DFT results

crystal; symmetry; case; functional; result
lithium scandium protactinium sulfide (Li3Sc2PaS6); C2/m, #12; -; r2SCAN; largest sphere-integrated spin magnetic moment 0.92 μ_B
LaIrAl intermetallic; Pbcm, #57; recoil-free γ-ray resonance absorption by iridium-193; r2SCAN; isomeric shift of iridium referred to Ir metal 1.42 mm/s
cerium iron germanide (CeFe2Ge2); I4/mmm, #139; -; r2SCAN; "imaginary part of the interband dielectric function at 0.5 eV 45; imaginary part of the interband dielectric function at 0.75 eV 47; imaginary part of the interband dielectric function at 1 eV 38; imaginary part of the interband dielectric function at 1.25 eV 31; imaginary part of the interband dielectric function at 1.5 eV 24; imaginary part of the interband dielectric function at 2 eV 18"
Yb(OH)3; R-3, #148; -; r2SCAN; magnetization M 0.14 μB/atom